harmonic transition-state theory on r²SCAN+rVV10//rev-vdW-DF2 run on CH₃CH* + O* -> CH₃C* + OH* on Ru (0001) (remark: the same calculation in rev-vdW-DF2 missed its lab check on barriers) finished: log10 k_fwd (s⁻¹ per site, unit coverages) at 200 °C = -4.8, log10 k_fwd (s⁻¹ per site, unit coverages) at 300 °C = -1.5, log10 k_fwd (s⁻¹ per site, unit coverages) at 400 °C = 0.7, 300 °C reverse rate constant per site at unit coverages, log10(k/s⁻¹) = -2.0